crystal; symmetry; method; E_form [eV per atom]
KSi2O4(OH); C2/m; r2SCAN; -2.58
La2PdAl7; P-4m2; r2SCAN; -0.56
Ta3FeRu2; P4/mmm; r2SCAN; -0.29
Ca2W3O8; Cm; r²SCAN+U; -2.43
CrSn3Se6; R3; r²SCAN+rVV10; -0.45
GaPaV2O8; Cmmm; r2SCAN; -2.77
K6AuI5; C2/m; r²SCAN+rVV10; -1.43
MgScGaO4; Imma; r2SCAN; -2.96